Calculated properties

Formula  Space group  Case  Functional  Remark  Surface energy [J/m²]
CaZn2Ge2  P4/nmm  (100) surface, 6.3 Å film  DFT-LDA  doubtful: it includes the strain energy of another functional's geometry  0.97
Hf3WO8  Cmmm  (100) surface, 10.2 Å film  DFT-LDA  doubtful: it includes the strain energy of another functional's geometry  1.52